Formula	Symmetry	Case	Theory	Remark	Result
bare θ-TaN(0001), ending in Ta	-	etch step XeF2(g) → F (on 3 Ta) + XeF (near the surface, with no covalent bond to it) (XeF2 breaking its Xe-F bond), 0.89 nm² cell	r2SCAN+rVV10	not checked against measurements; no saddle was found; the surface is metastable, as it has a lower form	activation energy from the initial state 0.00 eV
MoC	P-6m2	Zn diffusing interstitially	DFT-r2SCAN	not checked against measurements	Em in the (001) plane 2.20 eV; upper bound on the migration barrier for three-dimensional diffusion 4.86 eV; dissolution energy of Zn at the rate-limiting saddle point (reference: bulk zinc) 8.77 eV
gas-phase oxidative addition Mo(EtCp)2 + Si2H6 → Mo(EtCp)2(SiH3)2	-	-	ωB97X-D3(BJ)	-	q(Mo) (Hirshfeld, reactant 1) 0.36 e; reacting Si–Si bond distance in reactant 2 2.33 angstrom; second-reactant Si–Si Mayer bond order for the bond that reacts 0.95; Hirshfeld charge q(Si) at the reaction centre of the second reactant 0.2 e
GeSe (amorphous)	-	reaction Ge-Ge + NH3 → Ge-NH2 + H-Ge of one molecule with one Ge-Ge bond, average of 3 typical bonds	r2SCAN+rVV10	barely checked against measurements; a learned potential made the glass; probably about 0.2 eV too low, to judge by coupled cluster on molecules; many such bonds gave no path; at some sites the attacked bond doesn't fully break; at some sites it includes the molecule's move from another atom, where it may react more easily	transition-state energy above the molecule's lowest state beside the bond 2.00 eV
V2AlC	P63/mmc	MAX-phase structure, in tension along [0001], other stresses relaxed	DFT-r2SCAN	-	bond distance r_V–Al (bond with the largest elongation, ε_tensile = 0%) 2.723 angstrom; bond distance r_V–Al (bond with the largest elongation, ε_tensile = 1%) 2.740 angstrom; bond distance r_V–Al (bond with the largest elongation, ε_tensile = 2.5%) 2.767 angstrom; bond distance r_V–Al (bond with the largest elongation, ε_tensile = 5%) 2.815 angstrom; bond distance r_V–Al (bond with the largest elongation, ε_tensile = 7.5%) 2.867 angstrom; bond distance r_V–Al (bond with the largest elongation, ε_tensile = 10%) 2.923 angstrom
2H-WSe2	-	P_Se–Ta_W complex, 2H polytype, at the measured lattice, charge 0, Cs symmetry, local vibrational mode: the highest of 3	DFT-r2SCAN	-	harmonic vibrational frequency 376 cm^-1
perovskite modification of BaTiO3	-	strained (001) film, lattice-matched in plane to LaNiO3, P4mm structure	DFT (LDA)	not checked against measurements	strain energy E_strain relative to the zero-stress cell 250.5 meV per formula unit; average in-plane stress (tensile positive) -13.1 GPa; in-plane biaxial strain (tensile positive) -4.79 %
the gas-phase dissociation TeCl(NEt2) → TeCl + NEt2	-	-	r2SCAN-D4//ωB97X-D3(BJ)	not checked against measurements	bond dissociation energy (BDE) at 0 K 1.77 eV